Simulation summary

carborundum (P-6m2, no. 187) by LDA (remark: doubtful: it includes the strain energy of another functional's geometry) -> energy relative to the zinc blende structure 1275 meV/atom
wurtzite zinc monosulfide (P63mc, no. 186), starting from the wurtzite structure by MS2 -> energy relative to the zinc blende structure 2.45 meV/atom